Computed values

Crystal	Case	Method	Remark	Quadrupole coupling C_Q of ⁷¹Ga [MHz]	Field-gradient asymmetry η
amorphous InGaZnO4 of low density (5.53 g/cm³)	Ga atom (bonded to 5 O at 1.84 to 2.26 Å), defect-free, quenched sample 8	DFT-r2SCAN	such values missed their lab check; a learned potential made the glass	-14.4	0.76